Calculated properties

Calculations on Mg on Si's site next to interstitial C in 4H-SiC (P63mc) (on the quasi-cubic site of Si, net spin 0 μB at charge +2 and 1 μB at charge +1, in a metastable form at charge +1) with r2SCAN meta-GGA (remark: the same atoms are lower as another defect; such values missed their lab check) yield an emission linewidth at 0 K for electron capture by the +2 charge state of 0.37 eV.